crystal & system & functional & remark & initial-state energy relative to the isolated neutral site and gas-phase H$_2$O [eV] \\
\hline
an O vacancy near the interface of HfO2/SiO2 on Si(001) & 0.3 Å into the Si from interface 1, the upper (001) face of Si against SiO2, total charge 0, reaction: Si-Si + H2O → Si-OH + H-Si & HSE & one path at one site in one model; the molecule starts bonded to another atom; not checked against measurements & -1.45 \\